Computed values

## ordered Hf0.5Ti0.5N (space group C2/m)
PET-OMat-S (machine-learned potential) results
cell volume per atom: 10.8 Å³/atom

## TiO2 (space group P42/mnm), using the SnO2 cell parameters
MACE-MPA-0 (machine-learned potential) results
VRH shear modulus G: 63.97 GPa
VRH-averaged elastic modulus E: 153.5 GPa
C11: 123.9 GPa
C12: 25.19 GPa
C13: 82.00 GPa
C33: 240.9 GPa
experimental value: unstrained TiO2 (rutile, P42/mnm): shear modulus 112.4 GPa (298 K, isotropic average), Young's modulus 283 GPa (ceramic), C11 273 GPa (single crystal, 293 K), C12 178 GPa (single crystal, 298 K, adiabatic), C13 150 GPa, C33 484 GPa (single crystal, 298 K, adiabatic)

## Al3P2As (space group P3m1), -0.5% uniaxial strain along [0001]
DFT (PBE) results
cell volume per atom: 21.7 Å³/atom

## Co4B3 (space group C2/c), +3% uniaxial strain along [010], other dimensions held
DFT (PBEsol) results
net magnetization: 0.15 Bohr magnetons per atom

## V2CO (space group R-3m), at 3 GPa
DFT (PBEsol) results
a: 2.915 angstrom
length of lattice vector c: 14.53 angstrom
density ρ: 6.052 g/cm3
average nearest-neighbor distance: 2.026 angstrom
shortest V–X distance (X in the first shell): 1.974 angstrom
longest V–neighbour distance in the first coordination sphere: 2.183 angstrom

## Hf2PbSrO6 (space group P4/mmm)
optB88-vdW results
remark: doubtful
harmonic mean of the directional hole effective masses: 1.605 m_0

## Na3SbAs2Br2 (space group Fmm2)
hybrid DFT (HSE06) results
computed energy gap: 0.00 eV

## CdPbS2 (space group R3m), at 6 gigapascals
SCAN results
harmonic mean of the directional hole effective masses: 0.689 m_0